DFT results

Q: What does hybrid DFT (HSE06) give for rhombohedral As2Ga7P4Sb (R3m)?
A: The calculated smallest direct gap is 0.572 eV and the hole mass (harmonic mean over directions) is 0.212 m_e.